First-principles data

LDA predicts that a (110) film of ZrO2 (about 7 Å thick, with S for the outermost O) has a theoretical band gap of 0.0 eV.
SOGGA11-X predicts that a neutral O vacancy (V_O) (next to 2 Ga and 1 W) in Ga2 Mn1 O8 W1 in No. 65 (supercell size: 24 atoms) (remark: doubtful: the run may have ended in a false, metastable or unconverged electronic or spin state) has a theoretical largest energy gap near the Fermi level of 4.917 eV, a theoretical occupied-unoccupied gap of 4.917 eV, a total magnetization of the cell of 4 Bohr magnetons and a maximum site-projected spin moment of 1.935 Bohr magnetons.
r²SCAN predicts that neutral Sn on the Mg site (Sn_Mg) (next to 12 Mg) in Mg14 Sn1 Y1 in No. 187 (supercell size: 32 atoms) has an average outward breathing displacement of the defect's nearest neighbours of 0.002 Å and a largest displacement magnitude among host-lattice atoms of 0.043 Å.
r2SCAN+SOC predicts that As on the Se site (As_Se) (site 4 of 5) in Cd1 Hg3 Se5 Zn1 in No. 44 (site fraction 1/15) (remark: doubtful: it includes the strain energy of another functional's geometry) has an energy of substitution of 1.7 eV.
PET-OMat-S (machine-learned potential) gives a neutral Te self-interstitial (Te_i) in Se1 Te1 Zn2 in No. 156 (vs. pure elements, 36 atoms/cell) a formation energy of 2.1 eV.
GGA-PBEsol predicts that a neutral Ta vacancy (V_Ta) (site 2 of 2) in Al1 Mo1 N2 Ta2 in No. 129 (supercell size: 48 atoms) has a DOS within ~0.4 eV of E_F of 0.261 states/eV per atom.
PBEsol+SOC predicts that the (10-11) face of hexagonal gadolinium oxysulfide in No. 164 (5.9 Å thick film) has a maximum site-projected spin moment of 6.734 Bohr magnetons and a highest atom-resolved orbital moment m_L in absolute value of 0.027 Bohr magnetons.
GGA-PBEsol predicts that the (11-20) face of Ca1 Sb2 Ti1 in No. 160 (4.0 Å thick film) has a surface energy of 0.7 J/m².
r²SCAN predicts that TiRu6Al5 in Cmmm has a mean atomic volume of 13 Å³ per atom.
r²SCAN predicts that the (110) face of Co1 Hf1 Ir1 Sc1 in No. 216 (6.7 Å thick film) has a ⟨d_NN⟩ of 2.691 Å, a film thickness (nucleus to nucleus) of 4.754 Å and a closest atom–atom distance of 2.613 Å.
r²SCAN gives RuRh2Pt in I4/mmm a length of lattice vector a of 3.822 Å, a unit-cell edge length c of 7.679 Å, a theoretical density of 14.86 g cm⁻³, a ⟨d_NN⟩ of 2.703 Å and a closest atom–atom distance of 2.703 Å.
HSE06 predicts that the (110) surface of In2AsBi in I-42d (6.9 Å film) has a theoretical minimum direct band gap of 0.874 eV.
LDA predicts that Nb on the Zr site (Nb_Zr) in Al4 Hf1 Zr1 in No. 216 (site fraction 1/4) (remark: doubtful: it includes the strain energy of another functional's geometry) has an energy of substitution of 0.8 eV.
TM gives the (100) face of Ga2 In1 Sn1 in No. 129 (9.8 Å thick film) a work function of 3.9 eV.
GGA-PBEsol predicts that Al5 As4 In1 Sb2 in No. 6 has a mean atomic volume of 26 Å³ per atom.
LDA predicts that the (10-10) face of Co2 Fe7 in No. 164 (6.9 Å thick film) has a DOS within ~0.2 eV of E_F of 0.956 states/eV per atom, a spin polarisation of the electronic states near the Fermi level of -21.71 % and a maximum site-projected spin moment of 2.688 Bohr magnetons.